Relaxed structures from a DFT study of these cases:
- an O vacancy with added H near the interface of SiO2 on the polar faces of 4H-SiC (model 3)
- an O vacancy near the interface of SiO2 on the polar faces of 4H-SiC (model 3)

They can include metastable forms and reference structures, such as a clean host or a free molecule. Learned potentials proposed many of the starting structures, and made any amorphous part.

A periodic cell (C91H9O61Si119, charge -1), relaxed in r2SCAN:
280
Lattice="11.0972 0 0 -0.4268 11.089 0 -0.2774 0.1456 26.3739" pbc="T T T"
C 4.117 4.492 0.589
C 3.268 7.48 0.572
C 0.033 0.048 0.734
C 8.027 0.784 0.658
C 5.025 1.522 0.685
C 1.954 2.18 0.739
C 10.125 3.008 0.715
C 7.131 3.761 0.661
C 1.149 5.216 0.73
C 6.308 6.705 0.744
C 5.503 9.641 0.662
C 9.293 5.963 0.777
C 0.328 8.169 0.778
C 8.506 8.978 0.807
C 2.41 10.406 0.827
Si 3.711 2.748 1.225
Si 9.767 1.259 1.265
Si 6.733 2.024 1.299
Si 0.722 3.493 1.326
Si 8.845 4.238 1.31
Si 5.845 4.977 1.292
Si 2.861 5.735 1.254
Si 8.025 7.199 1.333
Si 5.007 7.936 1.287
Si 4.184 10.881 1.272
Si -0.109 6.452 1.357
Si 2.025 8.653 1.363
Si 10.225 9.441 1.397
Si 7.17 10.18 1.358
Si 1.621 0.539 1.609
C 9.728 1.271 3.187
C 6.725 2.017 3.186
C 3.72 2.756 3.152
C 0.745 3.493 3.216
C 8.853 4.231 3.202
C 5.857 4.975 3.18
C 2.883 5.725 3.164
C -0.099 6.454 3.238
C 8.015 7.211 3.216
C 5.007 7.936 3.183
C 2.038 8.661 3.247
C 7.163 10.158 3.227
C 4.167 10.883 3.185
C 10.175 9.421 3.271
C 1.612 0.538 3.397
Si 6.3 0.293 3.84
Si 8.438 2.504 3.83
Si 5.435 3.25 3.812
Si 2.457 3.995 3.821
Si 7.575 5.469 3.829
Si 4.582 6.21 3.822
Si 6.722 8.427 3.84
Si 3.342 1.043 3.878
Si 0.31 1.788 3.9
Si 10.564 4.731 3.853
Si 1.609 6.938 3.863
Si 9.725 7.691 3.872
Si 3.742 9.163 3.852
Si 0.766 9.881 3.938
Si 8.878 10.648 3.866
C 6.303 0.289 5.73
C 8.438 2.506 5.726
C 5.443 3.25 5.71
C 2.463 3.994 5.722
C 10.574 4.733 5.744
C 7.58 5.469 5.723
C 4.588 6.211 5.717
C 6.723 8.423 5.73
C 3.742 9.168 5.744
C 3.33 1.039 5.762
C 0.322 1.782 5.777
C 1.613 6.944 5.752
C 9.722 7.69 5.759
C 0.763 9.896 5.808
C 8.87 10.643 5.755
Si 6.726 2.016 6.35
Si 5.867 4.978 6.346
Si 1.612 0.548 6.408
Si 9.715 1.28 6.386
Si 3.742 2.767 6.369
Si 0.759 3.507 6.387
Si 8.866 4.236 6.357
Si 2.889 5.714 6.372
Si -0.093 6.458 6.386
Si 8.01 7.195 6.364
Si 5.017 7.931 6.367
Si 2.043 8.664 6.406
Si 10.145 9.411 6.412
Si 7.159 10.144 6.37
Si 4.174 10.889 6.38
C 6.726 2.012 8.227
C 3.736 2.765 8.247
C 8.877 4.239 8.234
C 5.867 4.979 8.227
C 8.017 7.197 8.242
C 1.609 0.549 8.296
C 9.721 1.276 8.256
C 0.765 3.506 8.27
C 2.888 5.716 8.257
C -0.086 6.468 8.27
C 5.015 7.928 8.251
C 2.04 8.668 8.286
C 10.149 9.417 8.296
C 7.162 10.137 8.252
C 4.168 10.886 8.256
Si 7.16 3.746 8.837
Si 10.992 0.057 8.944
Si 8.017 0.778 8.875
Si 5.008 1.53 8.877
Si 2.042 2.278 8.933
Si 10.154 2.995 8.891
Si 4.156 4.481 8.89
Si 1.185 5.231 8.919
Si 9.303 5.973 8.88
Si 6.312 6.706 8.867
Si 3.312 7.431 8.919
Si 0.334 8.192 8.942
Si 8.447 8.911 8.92
Si 5.45 9.653 8.887
Si 2.463 10.395 8.92
C 8.018 0.77 10.741
C 7.164 3.748 10.695
C 6.322 6.708 10.741
C -0.111 0.066 10.848
C 4.999 1.528 10.755
C 2.047 2.285 10.835
C 10.157 2.988 10.767
C 4.151 4.481 10.779
C 1.18 5.233 10.807
C 9.321 5.978 10.758
C 3.308 7.426 10.82
C 8.458 8.9 10.826
C 5.45 9.647 10.768
C 2.461 10.4 10.801
C 0.341 8.209 10.851
Si 6.73 2.013 11.29
Si 8.885 4.239 11.313
Si 5.878 4.978 11.31
Si 8.029 7.154 11.435
Si 5.029 7.915 11.39
Si 7.164 10.14 11.392
Si 4.171 10.885 11.398
Si 1.605 0.561 11.472
Si 9.691 1.3 11.492
Si 3.761 2.77 11.48
Si 0.741 3.5 11.466
Si 2.874 5.696 11.474
Si -0.078 6.476 11.451
Si 2.058 8.691 11.484
Si 10.152 9.439 11.511
C 6.72 1.998 13.097
C 8.908 4.253 13.127
C 5.862 4.986 13.125
C 1.632 0.567 13.315
C 0.718 3.53 13.33
C 5.04 7.883 13.261
C 7.153 10.113 13.265
C 4.2 10.879 13.283
C 9.629 1.315 13.411
C 2.877 5.68 13.423
C -0.06 6.498 13.353
C 8.034 7.11 13.359
C 2.092 8.704 13.413
C 3.794 2.775 13.454
C 10.155 9.463 13.457
Si 6.331 0.332 13.771
Si 6.752 8.357 13.84
Si 3.346 1.012 13.925
Si 8.298 2.647 13.866
Si 5.648 3.297 13.893
Si 10.525 4.768 13.869
Si 7.546 5.261 13.882
Si 4.637 6.142 13.856
Si 1.648 6.984 14.015
Si 9.726 7.691 14.001
Si 3.858 9.157 13.96
Si 0.813 9.984 14.026
Si 8.794 10.679 14.009
Si 2.39 3.921 14.054
Si 0.284 1.8 14.165
C 7.169 3.731 15.11
O 6.451 0.548 15.391
O 10.14 4.972 15.469
O 4.851 5.954 15.474
H 9.718 7.677 15.483
O 6.713 8.257 15.468
O 3.388 0.828 15.556
O 4.225 9.124 15.6
O 8.464 10.656 15.65
O 2.152 3.717 15.695
O 1.718 7.145 15.665
O 1.001 10.134 15.678
H 7.178 3.726 16.195
Si 2.295 0.137 16.533
Si 5.556 8.743 16.49
Si 7.115 11.094 16.451
Si 1.403 2.93 16.974
Si 10.46 4.856 17.037
Si 4.71 6.058 17.067
O 1.432 1.321 17.194
Si 1.824 6.71 17.215
O -0.169 3.339 17.287
O 6.298 9.95 17.286
O 7.906 1.2 17.462
O 0.61 5.74 17.523
O 3.184 5.915 17.509
O 5.241 7.531 17.514
O 5.498 4.86 17.796
O 2.641 10.547 17.785
O 9.299 5.496 17.988
H 2.187 3.455 18.099
O 1.754 7.833 18.385
Si 7.601 1.672 18.949
O 7.041 3.187 19.01
Si 5.716 4.095 19.196
Si 9.598 6.24 19.415
O 10.471 7.624 19.43
Si 2.54 10.525 19.389
O 4.475 3.146 19.622
O 6.522 0.69 19.678
Si 0.875 8.198 19.702
O 8.988 1.61 19.787
O 1.135 9.805 19.843
O 3.811 9.619 19.878
O 3.033 0.93 20.046
O 8.149 6.645 19.994
O 10.384 5.133 20.328
O 5.951 5.202 20.352
O 5.854 7.859 20.49
Si 3.829 2.163 20.743
Si 6.746 6.542 20.774
Si 4.752 8.933 21
O 1.332 7.591 21.153
Si 6.263 0.593 21.285
Si 9.035 1.682 21.391
O 5 1.52 21.667
O 2.908 3.041 21.738
O 5.567 10.147 21.724
Si 10.339 4.484 21.803
O 9.401 3.173 21.855
O 10.114 0.648 21.997
O 7.586 1.22 21.984
O 3.786 8.137 22.017
O 2.796 5.693 22.082
Si 2.452 7.269 22.276
O 0.684 4.148 22.427
O 7.089 6.395 22.359
Si 2.289 4.248 22.607
O 9.63 5.568 22.75
O 8.737 9.627 23.249
Si 8.242 5.996 23.409
Si 9.496 11.049 23.437
O 2.009 7.59 23.843
O -0.131 11.015 24.105
O 2.7 4.181 24.192
O 8.657 7.269 24.297
Si 8.053 8.733 24.413
O 9.025 0.824 24.458
O 7.761 4.903 24.472
O 6.447 8.614 24.512
O 5.274 4.125 24.595
O 7.138 2.424 24.652
O 4.072 6.399 24.742
O 3.956 9.105 24.67
O 5.954 11.099 24.653
Si 3.162 7.725 25.035
Si 3.91 4.816 25.094
Si 7.587 0.987 25.181
Si 6.754 3.873 25.183
Si 5.379 9.67 25.182
Si 0.819 0.387 25.554
O 1.36 1.961 25.691
O 8.54 9.429 25.78
O 1.743 10.543 25.774
H 4.754 1.65 25.96
H 9.882 3.177 25.99
H 0.818 5.355 26.005
H 6.051 6.849 26.023
H 9.051 6.123 26.062
H 0.05 8.327 26.054

A periodic cell (C91H9O61Si119, charge +1), relaxed in r2SCAN:
280
Lattice="11.0972 0 0 -0.4268 11.089 0 -0.2774 0.1456 26.3739" pbc="T T T"
C 4.124 4.503 0.596
C 3.272 7.492 0.579
C 0.038 0.061 0.741
C 8.031 0.794 0.662
C 5.03 1.534 0.69
C 1.959 2.192 0.743
C 10.13 3.021 0.72
C 7.138 3.772 0.666
C 1.155 5.229 0.736
C 5.505 9.652 0.666
C 9.297 5.976 0.783
C 6.311 6.717 0.751
C 0.333 8.183 0.783
C 8.508 8.988 0.812
C 2.416 10.419 0.836
Si 3.717 2.761 1.222
Si 9.771 1.271 1.259
Si 6.739 2.036 1.295
Si 0.727 3.506 1.323
Si 8.849 4.251 1.307
Si 5.85 4.989 1.29
Si 2.867 5.748 1.252
Si 8.028 7.212 1.332
Si 5.01 7.949 1.287
Si 4.19 10.893 1.27
Si -0.104 6.466 1.354
Si 2.03 8.666 1.363
Si 10.228 9.455 1.394
Si 7.172 10.191 1.355
Si 1.625 0.553 1.611
C 9.731 1.287 3.194
C 6.73 2.032 3.192
C 3.725 2.771 3.158
C 0.749 3.509 3.223
C 8.857 4.247 3.209
C 5.861 4.99 3.186
C 2.887 5.74 3.171
C -0.095 6.47 3.243
C 8.017 7.226 3.223
C 5.011 7.951 3.191
C 7.166 10.173 3.234
C 4.171 10.898 3.192
C 2.042 8.676 3.255
C 10.178 9.436 3.277
C 1.617 0.554 3.405
Si 6.303 0.309 3.837
Si 8.442 2.52 3.824
Si 5.439 3.267 3.807
Si 2.463 4.012 3.815
Si 10.568 4.748 3.847
Si 7.577 5.486 3.824
Si 4.586 6.226 3.82
Si 6.724 8.442 3.836
Si 3.349 1.059 3.874
Si 0.313 1.804 3.894
Si 1.613 6.955 3.861
Si 9.728 7.706 3.866
Si 3.745 9.18 3.851
Si 0.77 9.896 3.933
Si 8.881 10.664 3.86
C 6.305 0.307 5.739
C 8.441 2.525 5.735
C 5.447 3.27 5.716
C 2.47 4.013 5.728
C 10.577 4.753 5.749
C 7.581 5.49 5.728
C 4.592 6.23 5.725
C 6.726 8.44 5.739
C 3.337 1.058 5.768
C 0.326 1.8 5.785
C 1.616 6.964 5.761
C 9.723 7.706 5.764
C 3.745 9.187 5.755
C 0.766 9.914 5.813
C 8.873 10.661 5.764
Si 6.725 2.036 6.338
Si 8.866 4.262 6.341
Si 5.87 4.998 6.343
Si 1.622 0.565 6.39
Si 9.718 1.298 6.369
Si 3.748 2.786 6.364
Si 0.768 3.53 6.369
Si 2.894 5.735 6.368
Si -0.09 6.479 6.383
Si 8.012 7.214 6.361
Si 5.019 7.95 6.366
Si 2.047 8.683 6.405
Si 10.148 9.424 6.396
Si 7.158 10.16 6.359
Si 4.177 10.906 6.382
C 6.722 2.036 8.232
C 8.871 4.271 8.232
C 5.87 5 8.236
C 1.624 0.57 8.295
C 9.724 1.298 8.281
C 3.742 2.786 8.255
C 0.778 3.533 8.267
C 2.891 5.741 8.264
C -0.086 6.491 8.282
C 8.019 7.22 8.252
C 5.017 7.951 8.262
C 2.042 8.693 8.301
C 10.149 9.427 8.296
C 7.161 10.152 8.259
C 4.172 10.907 8.274
Si 7.984 0.791 8.83
Si 10.163 3.059 8.827
Si 7.158 3.77 8.837
Si -0.07 0.048 8.881
Si 5.01 1.551 8.885
Si 2.052 2.301 8.922
Si 4.159 4.506 8.888
Si 1.192 5.261 8.912
Si 9.302 6 8.885
Si 6.313 6.729 8.87
Si 3.314 7.456 8.921
Si 0.339 8.21 8.946
Si 8.447 8.927 8.922
Si 5.449 9.67 8.895
Si 2.472 10.415 8.929
C 8.003 0.784 10.749
C 10.165 3.043 10.741
C 7.164 3.768 10.705
C 6.321 6.735 10.749
C -0.083 0.067 10.838
C 5.016 1.552 10.778
C 2.053 2.309 10.838
C 4.149 4.507 10.782
C 1.179 5.26 10.812
C 9.315 5.994 10.776
C 3.303 7.457 10.831
C 8.46 8.921 10.842
C 5.46 9.674 10.787
C 2.462 10.43 10.833
C 0.335 8.239 10.867
Si 9.716 1.312 10.952
Si 6.732 2.057 11.332
Si 8.861 4.265 11.335
Si 5.873 5.008 11.309
Si 0.762 3.538 11.438
Si 5.027 7.938 11.4
Si 7.171 10.14 11.426
Si 4.185 10.909 11.418
Si 1.626 0.595 11.475
Si 3.775 2.8 11.482
Si 2.878 5.728 11.472
Si -0.084 6.503 11.456
Si 8.021 7.174 11.451
Si 2.052 8.713 11.503
Si 10.138 9.446 11.539
C 6.753 2.014 13.147
C 5.857 5.012 13.119
C 8.899 4.248 13.151
C 0.71 3.56 13.309
C 5.028 7.906 13.271
C 7.166 10.139 13.299
C 4.206 10.899 13.303
C 1.606 0.61 13.354
C 2.871 5.713 13.42
C -0.067 6.525 13.354
C 8.024 7.134 13.383
C 2.075 8.73 13.44
C 3.803 2.801 13.458
C 10.146 9.499 13.493
Si 6.342 0.347 13.82
Si 3.376 1.038 13.946
Si 5.649 3.338 13.911
Si 10.505 4.812 13.866
Si 7.528 5.295 13.896
Si 4.633 6.162 13.868
Si 6.729 8.367 13.879
Si 8.256 2.716 14.022
Si 2.418 3.971 14.038
Si 1.635 7 14.046
Si 9.718 7.704 14.025
Si 3.842 9.171 13.979
Si 0.363 1.882 14.103
Si 0.805 9.999 14.068
Si 8.761 10.613 14.188
C 9.617 1.381 14.285
C 7.124 3.81 15.15
O 6.504 0.529 15.436
H 9.639 1.392 15.389
O 10.153 4.984 15.467
O 4.829 5.926 15.475
H 9.724 7.686 15.504
O 6.625 8.235 15.498
O 3.429 0.821 15.564
O 4.151 9.112 15.618
O 2.118 3.728 15.675
O 1.676 7.106 15.692
O 0.981 10.22 15.709
O 8.375 10.346 15.788
Si 1.003 2.596 16.227
H 7.106 3.831 16.234
Si 5.459 8.696 16.53
Si 7.068 10.973 16.548
Si 2.364 0.145 16.587
Si 10.463 4.799 17.041
O -0.203 3.238 17.136
Si 4.681 5.988 17.079
O 1.543 1.411 17.19
Si 1.811 6.627 17.242
O 6.153 9.903 17.355
O 7.966 1.078 17.509
O 3.155 5.796 17.488
O 5.149 7.476 17.532
O 0.628 5.621 17.558
O 5.492 4.807 17.794
O 2.663 10.542 17.828
O 9.306 5.403 18
O 1.759 7.758 18.394
Si 7.615 1.621 18.977
O 7.018 3.118 18.951
Si 5.705 4.032 19.197
Si 9.597 6.172 19.432
O 10.477 7.553 19.415
Si 2.545 10.482 19.445
O 4.456 3.091 19.617
O 6.547 0.632 19.701
Si 0.873 8.138 19.713
O 8.997 1.631 19.817
O 1.131 9.749 19.828
O 3.817 9.574 19.901
O 8.141 6.587 19.976
O 3.017 0.885 20.091
O 10.384 5.068 20.339
O 5.961 5.134 20.35
O 5.846 7.796 20.495
Si 3.83 2.122 20.771
Si 6.747 6.483 20.778
Si 4.761 8.88 21.024
O 1.328 7.552 21.164
Si 6.276 0.543 21.309
Si 9.036 1.678 21.427
O 5.011 1.474 21.672
O 5.582 10.094 21.739
O 2.927 3.013 21.765
Si 10.345 4.456 21.836
O 9.375 3.169 21.912
O 10.128 0.649 22.01
O 7.592 1.185 22.004
O 3.784 8.1 22.036
O 2.788 5.663 22.1
Si 2.447 7.237 22.296
O 0.69 4.098 22.445
O 7.106 6.344 22.356
Si 2.293 4.216 22.63
O 9.666 5.582 22.756
O 8.737 9.63 23.256
Si 8.267 5.984 23.414
Si 9.503 11.046 23.448
O 2 7.581 23.856
O -0.124 11.01 24.115
O 2.712 4.166 24.213
O 8.652 7.268 24.299
Si 8.053 8.732 24.416
O 9.034 0.828 24.468
O 7.807 4.886 24.482
O 6.446 8.612 24.522
O 5.294 4.155 24.598
O 7.128 2.423 24.659
O 4.071 6.407 24.75
O 3.952 9.113 24.675
O 5.96 11.099 24.655
Si 3.16 7.732 25.037
Si 3.92 4.824 25.097
Si 7.591 0.989 25.18
Si 6.77 3.88 25.182
Si 5.379 9.673 25.18
Si 0.826 0.396 25.556
O 1.363 1.971 25.698
O 8.544 9.429 25.786
O 1.75 10.554 25.786
H 4.761 1.662 25.965
H 9.887 3.191 25.995
H 0.824 5.368 26.01
H 6.053 6.862 26.029
H 9.053 6.138 26.068
H 0.056 8.341 26.059

A periodic cell (C91H9O61Si119, charge +1), relaxed in r2SCAN:
280
Lattice="11.0972 0 0 -0.4268 11.089 0 -0.2774 0.1456 26.3739" pbc="T T T"
C 4.131 4.504 0.607
C 3.287 7.487 0.58
C 0.052 0.055 0.734
C 8.042 0.792 0.659
C 5.041 1.527 0.692
C 1.974 2.186 0.742
C 10.142 3.014 0.714
C 7.138 3.765 0.666
C 1.168 5.224 0.735
C 5.517 9.649 0.665
C 9.309 5.969 0.774
C 6.324 6.712 0.751
C 0.347 8.175 0.779
C 8.522 8.985 0.808
C 2.427 10.412 0.83
Si 3.731 2.756 1.225
Si 9.785 1.264 1.255
Si 6.749 2.028 1.299
Si 0.74 3.5 1.319
Si 8.858 4.244 1.298
Si 5.859 4.984 1.296
Si 2.878 5.745 1.26
Si -0.092 6.457 1.349
Si 8.042 7.206 1.327
Si 5.025 7.944 1.287
Si 4.202 10.886 1.272
Si 2.043 8.659 1.361
Si 10.243 9.448 1.389
Si 7.185 10.186 1.353
Si 1.639 0.545 1.606
C 9.749 1.275 3.188
C 6.747 2.02 3.192
C 3.746 2.76 3.159
C 0.768 3.498 3.218
C 8.872 4.236 3.201
C 5.877 4.98 3.19
C 2.904 5.731 3.175
C -0.079 6.458 3.238
C 8.034 7.216 3.219
C 5.03 7.941 3.192
C 7.184 10.162 3.231
C 4.19 10.886 3.192
C 2.06 8.664 3.253
C 10.196 9.424 3.272
C 1.636 0.541 3.399
Si 6.323 0.296 3.841
Si 8.459 2.508 3.821
Si 5.461 3.254 3.812
Si 2.483 3.999 3.812
Si 10.584 4.735 3.841
Si 7.595 5.476 3.822
Si 4.606 6.216 3.824
Si 6.745 8.433 3.84
Si 3.369 1.045 3.871
Si 0.332 1.79 3.886
Si 1.629 6.942 3.859
Si 9.745 7.692 3.862
Si 3.765 9.167 3.852
Si 0.788 9.882 3.928
Si 8.899 10.65 3.857
C 6.332 0.291 5.743
C 8.464 2.509 5.728
C 5.477 3.25 5.723
C 2.498 3.995 5.724
C 10.598 4.734 5.744
C 7.602 5.476 5.724
C 4.617 6.215 5.73
C 6.751 8.429 5.745
C 3.364 1.039 5.762
C 0.35 1.782 5.774
C 1.636 6.945 5.759
C 9.743 7.686 5.758
C 3.768 9.17 5.756
C 0.787 9.893 5.806
C 8.896 10.642 5.756
Si 8.883 4.244 6.336
Si 5.897 4.98 6.347
Si 1.647 0.544 6.376
Si 9.74 1.278 6.364
Si 6.76 2.014 6.356
Si 3.779 2.765 6.358
Si 0.792 3.509 6.351
Si 2.919 5.718 6.36
Si -0.073 6.46 6.374
Si 8.034 7.197 6.364
Si 5.046 7.936 6.37
Si 2.068 8.664 6.399
Si 10.168 9.403 6.392
Si 7.188 10.15 6.376
Si 4.206 10.889 6.382
C 9.759 1.274 8.248
C 8.89 4.25 8.222
C 5.899 4.977 8.244
C 1.653 0.539 8.273
C 6.77 2.006 8.256
C 3.782 2.759 8.254
C 0.806 3.509 8.256
C 2.922 5.72 8.261
C -0.068 6.467 8.281
C 8.044 7.196 8.259
C 5.049 7.934 8.267
C 2.065 8.666 8.295
C 10.171 9.4 8.281
C 7.199 10.146 8.28
C 4.207 10.886 8.274
Si 10.167 3.013 8.799
Si 8.068 0.781 8.904
Si 5.058 1.524 8.894
Si 2.091 2.256 8.866
Si 7.187 3.741 8.852
Si 4.191 4.481 8.884
Si 1.218 5.25 8.867
Si 9.32 5.968 8.892
Si 6.339 6.706 8.876
Si 3.345 7.438 8.915
Si 0.356 8.191 8.941
Si 8.473 8.908 8.927
Si 5.491 9.656 8.905
Si 2.505 10.388 8.909
Si -0.486 11.119 8.882
C 10.189 3.036 10.676
C 7.196 3.738 10.728
C 8.12 0.785 10.827
C 5.06 1.524 10.792
C 2.092 2.258 10.827
C 4.176 4.476 10.779
C 1.214 5.247 10.817
C 9.331 5.959 10.796
C 6.342 6.706 10.759
C 3.332 7.427 10.821
C 8.48 8.893 10.848
C 5.503 9.655 10.801
C 2.51 10.387 10.807
C -0.459 11.102 10.755
C 0.354 8.194 10.868
Si 0.791 3.506 11.072
Si 5.902 4.978 11.32
Si 1.644 0.504 11.42
Si 9.895 1.323 11.38
Si 6.797 2.012 11.367
Si 8.897 4.224 11.356
Si 5.054 7.918 11.404
Si 4.216 10.878 11.416
Si 3.816 2.771 11.477
Si 2.92 5.702 11.466
Si -0.082 6.471 11.475
Si 8.038 7.151 11.463
Si 2.074 8.676 11.481
Si 10.158 9.434 11.511
Si 7.22 10.141 11.454
C 5.855 4.978 13.134
C 6.761 1.973 13.194
C 8.909 4.159 13.189
C 1.553 0.565 13.302
C 5.021 7.874 13.277
C 7.162 10.101 13.341
C 4.185 10.871 13.302
C 3.794 2.765 13.438
C 2.86 5.672 13.394
C -0.062 6.462 13.376
C 8.026 7.09 13.4
C 2.072 8.695 13.403
Si -0.039 1.686 13.503
C 10.12 9.478 13.478
Si 6.323 0.302 13.846
Si 3.33 1.009 13.917
Si 5.649 3.301 13.927
Si 7.528 5.248 13.914
Si 4.622 6.13 13.872
Si 6.723 8.324 13.901
C 0.628 3.397 14.025
Si 10.434 4.793 14.003
Si 1.64 6.979 14.03
Si 9.717 7.683 14.026
Si 3.827 9.143 13.978
Si 0.777 9.949 14.015
Si 8.236 2.651 14.143
Si 2.482 3.951 14.089
Si 8.729 10.561 14.296
C 9.575 1.319 14.583
C 7.089 3.795 15.189
O 6.47 0.463 15.464
O 3.394 0.793 15.538
O 9.856 5.218 15.503
O 4.721 5.894 15.488
H 9.749 7.741 15.501
O 6.587 8.166 15.518
O 4.123 9.084 15.621
H 9.768 1.357 15.661
O 1.725 7.143 15.669
O 0.966 10.115 15.654
O 2.403 3.815 15.775
O 8.321 10.221 15.876
Si 0.982 2.996 15.955
H 7.041 3.856 16.27
Si 2.173 0.228 16.439
O 1.137 1.484 16.479
Si 5.421 8.65 16.538
Si 7.022 10.916 16.591
O -0.171 3.503 16.979
Si 10.321 5.014 17.033
Si 4.568 5.968 17.092
Si 1.758 6.762 17.249
O 6.096 9.851 17.391
O 7.901 1.051 17.525
O 0.463 5.886 17.506
O 5.087 7.44 17.541
O 3.044 5.86 17.563
O 5.369 4.77 17.785
O 2.305 10.882 17.867
O 9.191 5.485 18.076
O 1.707 7.902 18.397
O 6.974 3.149 18.938
Si 7.555 1.643 18.973
Si 5.657 4.058 19.205
O 10.416 7.642 19.434
Si 9.531 6.269 19.489
Si 2.411 10.613 19.462
O 6.464 0.696 19.711
O 4.417 3.133 19.679
Si 0.811 8.219 19.737
O 8.945 1.634 19.803
O 3.725 9.689 19.801
O 1.048 9.825 19.908
O 8.094 6.711 20.053
O 2.935 0.968 20.195
O 5.941 5.198 20.312
O 10.343 5.148 20.351
O 5.737 7.856 20.45
Si 3.788 2.188 20.847
Si 6.663 6.569 20.781
Si 4.656 8.969 20.941
O 1.249 7.577 21.171
Si 6.224 0.598 21.322
Si 9.012 1.68 21.413
O 4.984 1.545 21.731
O 5.487 10.147 21.699
O 2.88 3.08 21.828
Si 10.29 4.497 21.833
O 9.378 3.17 21.872
O 10.111 0.654 21.992
O 7.569 1.193 22.001
O 3.676 8.208 21.964
O 2.765 5.723 22.104
Si 2.394 7.292 22.288
O 6.982 6.426 22.371
O 0.636 4.201 22.472
Si 2.24 4.297 22.664
O 9.529 5.579 22.73
O 8.754 9.636 23.25
Si 8.156 6.025 23.405
Si 9.512 11.056 23.438
O 2 7.603 23.868
O -0.111 11.03 24.099
O 2.645 4.241 24.247
O 8.63 7.279 24.289
Si 8.059 8.752 24.414
O 9.039 0.827 24.461
O 7.682 4.949 24.482
O 6.453 8.643 24.515
O 7.169 2.443 24.65
O 5.231 4.075 24.613
O 4.091 6.409 24.748
O 3.962 9.115 24.67
O 5.953 11.123 24.658
Si 3.174 7.734 25.038
Si 3.901 4.83 25.113
Si 7.6 0.999 25.177
Si 6.727 3.873 25.186
Si 5.382 9.689 25.179
Si 0.84 0.394 25.549
O 1.385 1.966 25.695
O 8.562 9.434 25.784
O 1.762 10.546 25.779
H 4.769 1.655 25.966
H 9.9 3.182 25.989
H 0.845 5.363 26.01
H 6.065 6.854 26.029
H 9.064 6.133 26.057
H 0.072 8.332 26.055
